Simulation summary

[transition-state theory on ωB97M-V//r2SCAN+rVV10] amorphous SiO2 with 4.1 OH per nm², reaction O-[C8H11O2Si]* + Hf(NMe2)4 → O-Hf(NMe2)3* + [C8H11O2Si]NMe2 (Hf(NMe2)4 = tetrakis(dimethylamido)hafnium) at a full inhibitor layer of trimethoxy(phenyl)silane (bound by SiPh(OMe)3 + H* → SiC8H11O2* + CH4O; 2.1 per nm²), less one molecule per cell,, 1.45 nm² cell, gas at 10 Pa (remark: not checked against measurements; from a constrained structure, not a true saddle; one patch of a glass that a learned potential made; the reference layer relaxed to a lower form; the slab has a lower form; with estimated vibrations): lg(r_net / s⁻¹) per site, competing pathways excluded, T = 150 °C = -3.6, lg(r_net / s⁻¹) per site, competing pathways excluded, T = 250 °C = -3.8, lg(r_net / s⁻¹) per site, competing pathways excluded, T = 350 °C = -3.9
[transition-state theory on rev-vdW-DF2//r2SCAN+rVV10] bare W(110), reaction Ru(EtCp)2 → C14H17Ru* + H* (by C-H scission; Ru(EtCp)2 = bis(ethylcyclopentadienyl)ruthenium) at a full inhibitor layer of acetic acid (bound by AcOH → C2H3O2* + ½ H2; 7.4 per nm²), 1.48 nm² cell, gas at 10 Pa (remark: not checked against measurements; from a constrained structure, not a true saddle; the final products' energy is unknown; the inhibitors move aside, over an unknown barrier; with estimated vibrations): lg(r_net / s⁻¹) per site, competing pathways excluded, T = 150 °C = -38.6, lg(r_net / s⁻¹) per site, competing pathways excluded, T = 250 °C = -31.6, lg(r_net / s⁻¹) per site, competing pathways excluded, T = 350 °C = -26.7
[transition-state theory on optB88-vdW//r2SCAN+rVV10] β-Si3N4(0001) with 6.0 OH/nm² and 6.0 NH/nm², reaction O-H* + Ru(EtCp)(dmpd) → O-Ru(dmpd)* + EtCpH (Ru(EtCp)(dmpd) = (2,4-dimethylpentadienyl)(ethylcyclopentadienyl)ruthenium), at a gas pressure of 10 Pa, in a 1.50 nm² simulation cell (remark: r2SCAN+rVV10 missed its lab check on sticking probabilities; the slab has a lower form; with estimated vibrations): lg(r_net / s⁻¹) per site, competing pathways excluded, T = 150 °C = -14.5, lg(r_net / s⁻¹) per site, competing pathways excluded, T = 250 °C = -11.9, lg(r_net / s⁻¹) per site, competing pathways excluded, T = 350 °C = -10.0, lg(r_net / s⁻¹) per site, competing pathways excluded, T = 450 °C = -8.6
[transition-state theory on r2SCAN+rVV10] amorphous Al2O3 with 7.2 OH per nm², reaction [C6H6N]* + GaMe3 → Me* + [C6H6N]GaMe2 (GaMe3 = trimethylgallium) at a full inhibitor layer of aniline (bound by aniline + OH* → C6H6N* + H2O; 4.5 per nm²), 1.11 nm² cell, gas at 10 Pa (remark: not checked against measurements; from a constrained structure, not a true saddle; one patch of a glass that a learned potential made; the slab has a lower form; with estimated vibrations): lg(r_net / s⁻¹) per site, competing pathways excluded, T = 150 °C = -28.5, lg(r_net / s⁻¹) per site, competing pathways excluded, T = 250 °C = -23.7, lg(r_net / s⁻¹) per site, competing pathways excluded, T = 350 °C = -20.5
[transition-state theory on optB88-vdW//r2SCAN+rVV10] OH-terminated amorphous HfO2 (6.7 OH nm⁻²), reaction O-H* + PH3 → O-PH2* + H2, at a gas pressure of 10 Pa, in a 1.19 nm² simulation cell (remark: r2SCAN+rVV10 missed its lab check on sticking probabilities; a lower path may exist; one patch of a glass that a learned potential made; with estimated vibrations): lg(r_net / s⁻¹) per site, competing pathways excluded, T = 150 °C = -21.5, lg(r_net / s⁻¹) per site, competing pathways excluded, T = 250 °C = -17.2, lg(r_net / s⁻¹) per site, competing pathways excluded, T = 350 °C = -14.3, lg(r_net / s⁻¹) per site, competing pathways excluded, T = 450 °C = -12.1
[transition-state theory on optB88-vdW//r2SCAN+rVV10] amorphous WO3 with 4.1 OH per nm² (a model of tungsten's native oxide), reaction OH* + H2 → H* + H2O, 1.46 nm² cell, gas at 10 Pa (remark: r2SCAN+rVV10 missed its lab check on barriers; an upper limit; from a constrained structure, not a true saddle; one patch of a glass that a learned potential made; with estimated vibrations): lg(r_net / s⁻¹) per site, competing pathways excluded, T = 150 °C = -15.7, lg(r_net / s⁻¹) per site, competing pathways excluded, T = 250 °C = -11.9, lg(r_net / s⁻¹) per site, competing pathways excluded, T = 350 °C = -9.4, lg(r_net / s⁻¹) per site, competing pathways excluded, T = 450 °C = -7.5
[transition-state theory on r2SCAN+rVV10] clean (100) surface of TiN, reaction Ru(dmbd)(CO)3 → Ru(dmbd)(CO)2* + CO* (Ru(dmbd)(CO)3 = tricarbonyl(2,3-dimethylbutadiene)ruthenium) at a full inhibitor layer of butanal (bound by butanal → C4H7O* + ½ H2; 5.6 per nm²), at a gas pressure of 10 Pa, in a 1.78 nm² simulation cell (remark: not checked against measurements; a higher saddle may lie on the way; from a constrained structure, not a true saddle; the inhibitors move aside, over an unknown barrier; the product can fall back, so it assumes a further step that takes 1 s; the true top may be higher; with estimated vibrations): lg(r_net / s⁻¹) per site, competing pathways excluded, T = 150 °C = -39.3, lg(r_net / s⁻¹) per site, competing pathways excluded, T = 250 °C = -34.9, lg(r_net / s⁻¹) per site, competing pathways excluded, T = 350 °C = -31.9
[transition-state theory on optB88-vdW//r2SCAN+rVV10] OH-terminated amorphous InGaZnO4 (6.9 OH nm⁻²), reaction O-H* + HfCl4 → O-HfCl3* + HCl at a full inhibitor layer of (dimethylamino)trimethylsilane (bound by SiMe3(NMe2) + H* → SiC3H9* + C2H7N; 3.4 per nm²), less one molecule per cell,, at a gas pressure of 10 Pa, in a 1.16 nm² simulation cell (remark: not checked against measurements; from a constrained structure, not a true saddle; one patch of a glass that a learned potential made; the rate leaves out the wait in a deeper state, so may be far too fast; the slab has a lower form; the top may be a constrained point on the way into the layer; with estimated vibrations): lg(r_net / s⁻¹) per site, competing pathways excluded, T = 150 °C = 1.8, lg(r_net / s⁻¹) per site, competing pathways excluded, T = 250 °C = 1.3, lg(r_net / s⁻¹) per site, competing pathways excluded, T = 350 °C = 1.0
[transition-state theory on optB88-vdW//r2SCAN+rVV10] pristine Ru(0001), reaction AlMe3 → AlCH3* + CH3* + CH3* (in which further bonds part too; AlMe3 = trimethylaluminium), at a gas pressure of 10 Pa, in a 1.01 nm² simulation cell (remark: r2SCAN+rVV10 missed its lab check on sticking probabilities; an upper limit; no saddle was found; other bonds change too): lg(r_net / s⁻¹) per site, competing pathways excluded, T = 150 °C = 4.5, lg(r_net / s⁻¹) per site, competing pathways excluded, T = 250 °C = 4.4, lg(r_net / s⁻¹) per site, competing pathways excluded, T = 350 °C = 4.4, lg(r_net / s⁻¹) per site, competing pathways excluded, T = 450 °C = 4.2
[transition-state theory on r2SCAN+rVV10] pristine Cu(111), reaction [CH3O3S]* + Ru(tmm)(CO)3 → [CH3O3S]Ru(tmm)(CO)2* + CO (Ru(tmm)(CO)3 = tricarbonyl(trimethylenemethane)ruthenium) at a full inhibitor layer of methanesulfonic acid (bound by MeSO3H → CH3SO3* + ½ H2; 5.4 per nm²), at a gas pressure of 10 Pa, in a 1.48 nm² simulation cell (remark: not checked against measurements; an unconfirmed saddle; the reference layer relaxed to a lower form; with estimated vibrations): lg(r_net / s⁻¹) per site, competing pathways excluded, T = 150 °C = -18.0, lg(r_net / s⁻¹) per site, competing pathways excluded, T = 250 °C = -14.7, lg(r_net / s⁻¹) per site, competing pathways excluded, T = 350 °C = -12.4
[transition-state theory on optB88-vdW//r2SCAN+rVV10] pristine Mo(110), reaction [C2H5S]* + MoO2Cl2 → Cl* + [C2H5S]MoO2Cl* at a full inhibitor layer of ethanethiol (bound by EtSH → C2H5S* + ½ H2; 5.9 per nm²), at a gas pressure of 10 Pa, in a 1.54 nm² simulation cell (remark: not checked against measurements; from a constrained structure, not a true saddle; its electronic state is in doubt; the adsorbed precursor is ionized, so this holds only at about one per cell; the product can fall back, so it assumes a further step that takes 1 s; the top may be a constrained point on the way into the layer; with estimated vibrations): lg(r_net / s⁻¹) per site, competing pathways excluded, T = 250 °C = -3.4, lg(r_net / s⁻¹) per site, competing pathways excluded, T = 400 °C = -5.6, lg(r_net / s⁻¹) per site, competing pathways excluded, T = 550 °C = -7.2